crystal  symmetry  functional  result  experiment
HfZr4Ge3  I4/mcm  PBEsol  D_calc 8.35 g/cm3; ΔE vs. competing phases 42 meV per atom; electronic density of states at the Fermi level N(EF) 0.53 per eV per atom  -
tetragonal La1 O1 P1 Zn1  P4/nmm  r2SCAN  D_calc 5.75 g/cm3; ΔE vs. competing phases -111 meV per atom; E_coh 5.00 eV per atom  -
rhombohedral Ir3 O14 Pb4 W1  R-3m  r2SCAN  D_calc 10.69 g/cm3; ΔE vs. competing phases 96 meV per atom; E_coh 4.94 eV per atom; electronic density of states at the Fermi level N(EF) 0.34 per eV per atom  -
trigonal Hf2 N3 Rb1  P-3m1  r2SCAN  D_calc 9.28 g/cm3; ΔE vs. competing phases -80 meV per atom; E_coh 6.19 eV per atom  -
hexagonal B6 Bi3 Hf12 Hg1 Pb4 Tl2  P-6m2  r2SCAN+rVV10  D_calc 12.19 g/cm3; ΔE vs. competing phases 15 meV per atom; E_coh 5.62 eV per atom; electronic density of states at the Fermi level N(EF) 0.35 per eV per atom  -
orthorhombic Gd3 H2 N3 O1 Si1  Cmc21  r2SCAN  D_calc 6.85 g/cm3; ΔE vs. competing phases 166 meV per atom; E_coh 5.43 eV per atom  -
Ti8N7  P4332  r2SCAN  D_calc 5.27 g/cm3; ΔE vs. competing phases 4 meV per atom; E_coh 6.61 eV per atom; electronic density of states at the Fermi level N(EF) 0.44 per eV per atom  -
tetragonal Bi1 La2  I4/mmm  r2SCAN+rVV10  D_calc 7.96 g/cm3; E_coh 4.60 eV per atom; electronic density of states at the Fermi level N(EF) 0.787 per eV per atom  -
NaSbSe2  P21/c  r2SCAN+rVV10  D_calc 4.79 g/cm3; ΔE vs. competing phases -55 meV per atom; E_coh 3.08 eV per atom  NaSbSe2 (β, NaCl type, high-temperature modification, Fm-3m): density = 4.73 g/cm³ (X-ray density)
orthorhombic Ag1 Cs2 S2 Se2 V1  Fdd2  r2SCAN  D_calc 4.05 g/cm3; E_coh 3.60 eV per atom  -
tetragonal ordered Ge0.5Si0.5O2  I-4  r2SCAN  D_calc 2.98 g/cm3; ΔE vs. competing phases 50 meV per atom; E_coh 5.69 eV per atom  -
LuCuSeS  P3m1  PBEsol  D_calc 7.15 g/cm3; ΔE vs. competing phases 10 meV per atom  -
PdAu19Tl9PbSb4P16  Pm  r2SCAN  D_calc 9.78 g/cm3; E_coh 3.26 eV per atom; electronic density of states at the Fermi level N(EF) 0.242 per eV per atom  -
cubic Au3 Cu1  I-43m  r2SCAN  D_calc 16.74 g/cm3; ΔE vs. competing phases 39 meV per atom; E_coh 3.54 eV per atom; electronic density of states at the Fermi level N(EF) 0.28 per eV per atom  -
monoclinic Mg39 O40 Pb1  C2/m  r2SCAN  D_calc 3.93 g/cm3; ΔE vs. competing phases 50 meV per atom; E_coh 5.18 eV per atom  -
orthorhombic Ge1 Si4 Th2 Y1  Cmcm  HSE06  D_calc 7.36 g/cm3; ΔE vs. competing phases 10 meV per atom  -
rhombohedral As1 O1 Sm1 Zn1  R-3m  r2SCAN  D_calc 7.01 g/cm3; ΔE vs. competing phases 10 meV per atom  -
monoclinic Be3 Cd8 O11  Cc  r2SCAN  D_calc 6.48 g/cm3; ΔE vs. competing phases 110 meV per atom; E_coh 3.94 eV per atom  -
Mg3In28CrN32  P3m1  r2SCAN  D_calc 6.47 g/cm3; ΔE vs. competing phases 29 meV per atom; E_coh 3.75 eV per atom  -
tetragonal Ni2 Pt4 Sc1 Ti1  I4/mmm  r2SCAN  D_calc 14.39 g/cm3; ΔE vs. competing phases 8 meV per atom; E_coh 5.98 eV per atom; electronic density of states at the Fermi level N(EF) 0.47 per eV per atom  -
trigonal Hf3 Hg2 N5 Pb1 Sc3  P3m1  r2SCAN  D_calc 10.57 g/cm3; ΔE vs. competing phases 54 meV per atom; E_coh 5.73 eV per atom; electronic density of states at the Fermi level N(EF) 0.32 per eV per atom  -
rhombohedral K1 Nd1 Te2  R-3m  r2SCAN  D_calc 4.82 g/cm3; ΔE vs. competing phases -146 meV per atom  -
tetragonal ordered Pt2Hg0.5Cd0.5B  I-42m  PBEsol  D_calc 12.72 g/cm3; ΔE vs. competing phases 106 meV per atom; electronic density of states at the Fermi level N(EF) 0.11 per eV per atom  -
tetragonal Ga1 In1 Mg1 S4  P4122  r2SCAN  D_calc 3.89 g/cm3; ΔE vs. competing phases 36 meV per atom; E_coh 3.71 eV per atom  -